Simulation summary

With r2SCAN on HSE06 geometries, we obtain for Si on Sn's site in rutile SnO2 (P42/mnm) (charge +1, spin 1/2, about C2v symmetry, nucleus: Sn with 6 O at 2.06 to 2.09 Å, 4.87 Å from the atom with the most spin, mean of 4 alike) (remark: the isotropic part lacks core polarization) an a_iso(¹¹⁹Sn) of 16.6 MHz and an axial component b of the tin-119 hyperfine tensor (A∥ = A_iso + 2b) of -0.44 MHz.

Calculations on Sn on Si's site next to interstitial C in diamond cubic Si (Fd-3m) (charge +1, spin 1/2, about Cs symmetry, nucleus: Sn with 4 Si at 2.55 to 2.70 Å, part of the defect, 3.88 Å from the atom with the most spin) with PBEsol on HSE06 geometries (remark: sensitive to the k-mesh; the isotropic part lacks core polarization) yield an a_iso(¹¹⁹Sn) of 14.8 MHz and an axial component b of the tin-119 hyperfine tensor (A∥ = A_iso + 2b) of 1.12 MHz.

Calculations on the vacancy–Sn complex (V_In–Sn_In) in InGaZnO₄ (#10) (Ga and Zn ordered in rows, charge -1, spin 1/2, on the In site with 6 O at a mean 2.19 Å and the In site with 6 O at a mean 2.19 Å, about C1 symmetry, nucleus: Sn with 6 O at 1.98 to 2.19 Å, part of the defect, 5.31 Å from the atom with the most spin) with PBEsol on HSE06 geometries (remark: the isotropic part lacks core polarization) yield an a_iso(¹¹⁹Sn) of 6.16 MHz and an axial component b of the tin-119 hyperfine tensor (A∥ = A_iso + 2b) of -0.15 MHz.

With r2SCAN on HSE06 geometries, we obtain for Sn substituting for Ti (Sn_Ti) in anatase TiO₂ (#141) (charge +1, spin 1/2, about C2v symmetry, nucleus: Sn with 6 O at 2.00 to 2.19 Å, part of the defect, 2.19 Å from the atom with the most spin) (remark: the isotropic part lacks core polarization) an a_iso(¹¹⁹Sn) of 142 MHz and an axial component b of the tin-119 hyperfine tensor (A∥ = A_iso + 2b) of 5.05 MHz.

Calculations on the H–Sn complex (Hᵢ–Sn_Hf) in monoclinic HfO₂ (#14) (charge 0, spin 1/2, about C1 symmetry, nucleus: Sn with 6 O at 2.05 to 2.34 Å, part of the defect and with the most spin) with HSE06 (remark: this charge is never the stable one; the isotropic part lacks core polarization) yield an a_iso(¹¹⁹Sn) of -26026 MHz and an axial component b of the tin-119 hyperfine tensor (A∥ = A_iso + 2b) of -70.8 MHz.

Calculations on the vacancy–Sn complex (V_Zn–Sn_Zn) in ZnO (charge +2, spin 1, about Cs symmetry, nucleus: Sn with 5 O at 1.93 to 2.33 Å, part of the defect, 4.42 Å from the atom with the most spin) with DD-PBE0 on HSE06 geometries (remark: the isotropic part lacks core polarization) yield an a_iso(¹¹⁹Sn) of 6.40 MHz and an axial component b of the tin-119 hyperfine tensor (A∥ = A_iso + 2b) of -0.21 MHz.

With HSE06, we obtain for Sn substituting for Si (Sn_Si) in Si₂N₂O (#36) (charge -1, spin 1/2, about C1 symmetry, nucleus: Sn with 1 O at 2.02 Å and 3 N at 2.05 to 2.11 Å, part of the defect and with the most spin) (remark: this charge is never the stable one; the isotropic part lacks core polarization) an a_iso(¹¹⁹Sn) of -13049 MHz and an axial component b of the tin-119 hyperfine tensor (A∥ = A_iso + 2b) of -186 MHz.

Calculations on the vacancy–Sn complex (V_Ga–Sn_Ga) in GaN (charge -1, spin 1/2, about C1 symmetry, nucleus: Sn with 4 N at 1.96 to 2.11 Å, part of the defect, 4.63 Å from the atom with the most spin) with DD-PBE0 on HSE06 geometries (remark: the isotropic part lacks core polarization) yield an a_iso(¹¹⁹Sn) of 8.55 MHz and an axial component b of the tin-119 hyperfine tensor (A∥ = A_iso + 2b) of -0.44 MHz.

With PBEsol on HSE06 geometries, we obtain for the O–Sn complex (Oᵢ–Sn_Si) in quartz (SiO₂) (#154) (charge +2, spin 1, about C1 symmetry, nucleus: Sn with 5 O at 1.88 to 2.39 Å, part of the defect, 3.42 Å from the atom with the most spin) (remark: the isotropic part lacks core polarization) an a_iso(¹¹⁹Sn) of 12.5 MHz and an axial component b of the tin-119 hyperfine tensor (A∥ = A_iso + 2b) of -0.64 MHz.